First-principles data

| Formula | Symmetry | System | Functional | Remark | Result |
|---|---|---|---|---|---|
| bare MgO(100) | - | ligand transfer O* + SOCl2 → O-SOCl* + Cl*, which hands Cl to a top Mg atom (originally bonded to 5 O), 1.41 nm² cell | RPBE//r2SCAN+rVV10 | not checked against measurements; a lower path may exist; its electronic state is in doubt; the ligand ends on another atom; the saddle may be that of another motion | barrier height measured from the adsorbed state 0.76 eV; ETS − E_separated reactants 0.96 eV; reverse barrier (from the adsorbed state) 1.67 eV; overall barrier (largest rise from any state to a later one) 0.96 eV |
| hexagonal GaN | P6_3mc, No. 186 | wurtzite-type, shear along [1-100] on (0001) superimposed on a constant 8 GPa hydrostatic pressure, other stresses relaxed, stress and strain excluding the hydrostatic preload | r2SCAN | - | d(Ga–N) of the most stretched bond at shear strain γ = 0% 1.931 Å; d(Ga–N) of the most stretched bond at shear strain γ = 1.4% 1.931 Å; d(Ga–N) of the most stretched bond at shear strain γ = 3.5% 1.931 Å; d(Ga–N) of the most stretched bond at shear strain γ = 7% 1.934 Å; d(Ga–N) of the most stretched bond at shear strain γ = 10.5% 1.939 Å; d(Ga–N) of the most stretched bond at shear strain γ = 14% 1.946 Å |
| α-cristobalite SiO2(101) with 4.9 single silanols per nm² | - | C atom (in C6H17HfN2O; bonded to 2 H, N and C; one of 2 alike) of the adsorbed product of the step O-Hf(NEtMe)3* + H2O → O-Hf(NEtMe)2(OH)* + HNEtMe (earlier: Hf(NEtMe)4 binds at O-H and loses NEtMe as HNEtMe), coverage 0.61 per nm² | PBEsol ΔSCF on r2SCAN+rVV10 geometries | not checked against measurements; the product may have lower forms | C 1s core-level shift with respect to C bound to 2 H, N and C in gaseous TEMAH -0.26 eV |
| gas-phase dissociative electron attachment e⁻ + 1,3,5-C6H3F3 → C6H3F2⁻ (SMILES Fc1c[c]cc(F)c1) + F | - | parent molecule: 1,3,5-trifluorobenzene | PBE0-D3(BJ)//ωB97X-D3(BJ) | not checked against measurements | thermochemical threshold at 0 K 3.88 eV |
| Si(100) 2×1 with both atoms of every dimer bearing one H, and F in place of 6.8 H per nm² | - | removal of one surface atom as SiF(g), surface unit cell of 1.18 nm² | rev-vdW-DF2//r2SCAN+rVV10 | not checked against measurements; an upper bound | energy required for removal at the least strongly held site found, any ligands being taken from the surface 5.55 eV |
| CHC(CF3)O* + O* -> CC(CF3)O* + OH* on Ir (111) | - | - | rev-vdW-DF2 | this method missed its lab check | ΔE‡ from the separately adsorbed reactants 1.51 eV |
| gas-phase reaction PtI3 → PtI2 + I | - | - | ωB97M(2)//PBE0-D3(BJ) | not checked against measurements; spin-orbit coupling is treated only roughly | BDE_298 136.2 kJ mol⁻¹ |
| reaction SiH* → H* + Si* on Ni/Si-terminated NiSi(010) (axes b < a < c) | - | - | optB88-vdW//rev-vdW-DF2 | not checked against measurements | reaction energy with each species adsorbed separately -0.05 eV |